Q: What does PBE give for NaReO4 (space group P6222, no. 180)?
A: The formation enthalpy is -1.85 eV per atom.
Measurements on NaReO4 (I41/a) find a formation enthalpy of -249.4 kcal/mol, or -1.803 eV/atom (298 K).

Q: What does r2SCAN give for TiV2S4 (space group Pmna, no. 53)?
A: The formation enthalpy is -1.41 eV per atom.

Task: estimate the r2SCAN result for HfTi8C (space group Cmmm, no. 65).
Answer: formation enthalpy -0.17 eV per atom

Task: estimate the r²SCAN+U result for La2MnGaO6 (space group P21/c, no. 14).
Answer: formation enthalpy -3.01 eV per atom